First-principles data

At the harmonic transition-state theory on optB88-vdW//rev-vdW-DF2 level, the reaction CH3CH2OH* + O* → CH3CH2O* + OH* on Ru(0001) (remark: the same calculation in rev-vdW-DF2 missed its lab check on barriers) shows a log10 of the forward rate constant in s⁻¹ at 200 °C, per site at unit coverages of 8.7, a log10 of the forward rate constant in s⁻¹ at 300 °C, per site at unit coverages of 9.3, a log10 of the forward rate constant in s⁻¹ at 400 °C, per site at unit coverages of 9.8 and a log10(k_rev/s⁻¹) at 300 °C, per site at unit coverages of 9.3.

At the harmonic transition-state theory on optB88-vdW//rev-vdW-DF2 level, the reaction Mo(Cp)* → Mo* + (Cp)* on Mo(110) (remark: the same calculation in rev-vdW-DF2 missed its lab check on barriers) shows a log10 of the forward rate constant in s⁻¹ at 200 °C of 11.4, a log10 of the forward rate constant in s⁻¹ at 300 °C of 11.7, a log10 of the forward rate constant in s⁻¹ at 400 °C of 11.8 and a log10(k_rev/s⁻¹) at 300 °C, per site at unit coverages of 11.1.